Computed values

Calculations on the (111) surface of AgPt4Y [#216] with r2SCAN+rVV10 yield a surface energy γ of 1.96 J/m^2.
Calculations on InLa5Te4 [#87] with Meep, on r2SCAN+rVV10 yield an extinction ratio of the wire-grid polariser at a wavelength of 365 nm of 14.4 dB and a wire-grid polarizer transmittance at 365 nm of 73 %.
Calculations on the (110) surface of CdGePSbSn [#1] with DFT-r2SCAN (remark: perhaps lowered by a distortion) yield a surface energy γ of 0.47 J/m^2.
With DFT-r2SCAN, we obtain for the (210) surface of As2LuNi4 [#136] (spin-restricted) an E_vac − E_F of 3.89 eV.
With DFT-r2SCAN, we obtain for CaTi2N3 [Immm] a density of 4.15 g/cm^3, an energy relative to competing phases of 28 meV per atom, a crystal binding energy relative to isolated atoms of 6.02 eV per atom and a Fermi-level density of states of 0.42 per eV per atom.
Calculations on HfO4Ti [#18] with r2SCAN with the gap of HSE06, with independent particles yield a largest principal value of the long-wavelength refractive index n_∞ of 2.25 and a single-oscillator energy E_0 of 7.7 eV.
Calculations on Ge4HoRh6 [#187] with DFT-r2SCAN yield a bulk modulus B_0 of 199 GPa.
Calculations on the (01-12) surface of Ba3LaO4 [#166] with r2SCAN+rVV10 yield an E_vac − E_F of 2.39 eV.